Zr3Ru4Bi (Im-3m), (110) surface, slab: large; RPBE; H adsorption energy (RPBE) -0.87 eV; N adsorption energy (RPBE) -1.19 eV; RPBE adsorption energy of H relative to that of N 0.32 eV
TiScN2(100) surface (Fd-3m); RPBE; H adsorption energy (RPBE) 0.56 eV
CoLaGe3(100) surface (I4mm); RPBE; H adsorption energy (RPBE) -0.26 eV
ZrSc3N4(100) surface (Pm-3m), slab: large; RPBE; H adsorption energy (RPBE) 0.24 eV
Hg7ZrMg8(114) surface (Pmm2); RPBE; H adsorption energy (RPBE) -0.28 eV
Mo2Ta5Pd2N6(0001) surface (R3m); RPBE; H adsorption energy (RPBE) -0.19 eV
Hg3Os4Zr3Hf3(001) surface (I4mm), slab: large; RPBE; H adsorption energy (RPBE) 0.58 eV
Hf3Si3As2Te(001) surface (C2/m), slab: large; RPBE; H adsorption energy (RPBE) -0.13 eV; RPBE adsorption energy of OH 0.40 eV; RPBE adsorption energy of H relative to that of OH -0.53 eV
IrSb (P63/mmc), (10-10) surface, slab: large; RPBE; H adsorption energy (RPBE) -0.39 eV; RPBE adsorption energy of OOH 3.92 eV; RPBE adsorption energy of H relative to that of OOH -4.31 eV
ScHf2Ge4VSe12(110) surface (C2); RPBE (remark: relaxed again to an a axis 9% longer than its try's); H adsorption energy (RPBE) 0.00 eV; RPBE adsorption energy of OH -0.06 eV; RPBE adsorption energy of H relative to that of OH 0.06 eV
Fe14MnGe(001) surface (Cmmm); RPBE; H adsorption energy (RPBE) -0.59 eV; RPBE adsorption energy of CH3 0.58 eV; RPBE adsorption energy of H relative to that of CH3 -1.17 eV
Fe3MnGe4(01-12) surface (R3), slab: large; RPBE; H adsorption energy (RPBE) -0.13 eV; S adsorption energy (RPBE) -0.96 eV; RPBE adsorption energy of H relative to that of S 0.83 eV
Hf3Si3SbAs2(001) surface (C2/m), slab: large; RPBE; H adsorption energy (RPBE) -0.13 eV
Sn9Au8OsMg7Y2(010) surface (Imm2); RPBE; H adsorption energy (RPBE) -0.14 eV; S adsorption energy (RPBE) -1.38 eV; RPBE adsorption energy of H relative to that of S 1.24 eV
TlPd2P2(001) surface (I4/mmm); RPBE; H adsorption energy (RPBE) 0.22 eV
GaNbHf3Ge7(001) surface (Imm2); RPBE; H adsorption energy (RPBE) 0.06 eV